Calculated properties

Within r2SCAN+rVV10, Ta-doped Ru(0001) with 0.25 ML Ta substituted in the surface layer (remark: the added element's arrangement is assumed) is found to have a surface d-band centre of Ru, referenced to the Fermi energy of -1.41 eV and a surface d-band centre of Ta, referenced to the Fermi energy of 0.66 eV.